When a free-standing (111) slab of polar orthorhombic (Pca21) HfO2 with 5 cation layers (polar axis along c, each face with 1 × (2 N substituted for 3 O) per 45 Å² surface cell) is calculated with LDA on r²SCAN+rVV10 geometries (remark: not checked against measurements), the energy of the parent bulk crystal relative to the bulk monoclinic (P21/c) phase is 48.6 meV per cation and the vacuum level on the side the polarization points toward minus that on the opposite side is -0.68 eV.
We ran r²SCAN+rVV10 on a free-standing (100) slab of polar orthorhombic (Pca21) ZrO2 with 6 cation layers (peroxide-type oxygen adsorption on both sides, 1 O per side per 26 Å² cell, polar c-axis) (remark: not checked against measurements) and found that its energy of the parent bulk crystal relative to the bulk monoclinic (P21/c) phase is 34.8 meV per cation.